YWB4 in No. 55 by DFT (PBEsol) -> formation energy -0.64 eV atom⁻¹
InGaAs2 in No. 121, Ge at the In position (site 1 of 2), 1 out of 8 by DFT-LDA -> calculated highest occupied to lowest unoccupied eigenvalue gap 0.000 eV